DFT results

Formula  Case  Method  Remark  Result
α-cristobalite SiO2(101) with 4.9 single Si-OH groups per nm²  reaction O-AlMe2* + O3 → O-AlMe(OOOMe)* (oxidant's insertion; following O-H* + AlMe3 → O-AlMe2* + CH4; the grafted Al is bonded to one O and one OH of the surface), A = 1.63 nm² per surface cell  r2SCAN+rVV10  the surface has already gained unpaired spins  zero-point correction to the activation barrier (from the adsorbed state) 0.01 eV; zero-point correction to the adsorption energy before reaction -0.05 eV
hydroxylated α-Al2O3(0001), with 15.3 bridging OH per nm²  reaction O-TaCl4* + H2O → O-TaCl3(OH)* + HCl (co-reactant's ligand exchange; following O-H* + TaCl5 → O-TaCl4* + HCl; the grafted Ta is bonded to one O and two OH of the surface), 1.37 nm² cell  r2SCAN+rVV10  -  zero-point correction to the activation barrier (from the adsorbed state) -0.01 eV; zero-point correction to the transition-state energy (relative to the separated reactants) 0.09 eV; zero-point correction to the adsorption energy before reaction 0.09 eV; zero-point correction to the reaction energy (from the separated reactants to the separated products) -0.06 eV
H-terminated Ge(111) (one H per surface Ge atom)  etch step (*Ge)GeH3 + HCl(g) → *GeH + GeH3Cl(g) (HCl breaking the last Ge-Ge back bond), simulation cell of 1.25 nm²  r2SCAN+rVV10  -  zero-point correction to the activation barrier (from the adsorbed state) 0.00 eV; zero-point correction to the transition-state energy (relative to the separated reactants) 0.01 eV; zero-point correction to the adsorption energy before reaction 0 eV; zero-point correction to the reaction energy (from the separated reactants to the separated products) 0.05 eV
MgCl2(10-14)  ligand transfer Cl* + Hdmae → dmae* + HCl (dmae = 2-dimethylaminoethoxide), which hands dmae to a top Mg atom (originally bonded to 5 Cl), 1.56 nm² cell  r2SCAN+rVV10  -  zero-point correction to the activation barrier (from the adsorbed state) -0.11 eV; zero-point correction to the transition-state energy (relative to the separated reactants) -0.08 eV; zero-point correction to the adsorption energy before reaction 0.03 eV